At the DFT-r2SCAN level, an O atom (bonded to 1 Ga and 2 Zn; 3.16 Å from the defect) at an O vacancy (charge +2; the missing O was bonded to 1 In, 1 Ga and 1 Zn; nearest metals In at 1.7 Å, Zn at 2.1 Å, Zn at 3.0 Å, Ga at 3.1 Å and Ga at 3.4 Å) in amorphous InGaZnO4 (remark: not checked against measurements; a learned potential made the glass; includes a lasting rearrangement of the glass; without the cell's charged background, about 0.2 eV higher per unit of positive charge; with the core hole its sign may differ) shows an initial-state O 1s core-level shift (CLS) from the mean O binding energy in the defect-free film of -0.29 eV and an O 1s binding energy shift without final-state effects, relative to the same atom in the absence of the defect of 0.16 eV.